DFT results

Within r2SCAN+D3(BJ)-ATM, ZnMg₂BeTe₄ in P4̄2m, no. 111 is found to have a volume per atom of 29.1 A^3/atom.